EAM (force field) predicts that Ag4Al3 in Immm ((001) in-plane biaxial strain of +2%) (remark: doubtful: it relaxed to a cell whose proportions differ from the given one's by over 8%) has a volume of 17.1 Å3/atom.

Tersoff (force field) predicts that ordered Ge0.75Si0.25 in P3m1 ((0001) in-plane biaxial strain of -2%) has a volume of 21.3 Å3/atom.

HSE12s gives Sc3GaN in P63/mmc a volume of 17.3 Å3/atom.

r²SCAN predicts that In2Al4P3As3 in P3m1 has a volume of 23.4 Å3/atom.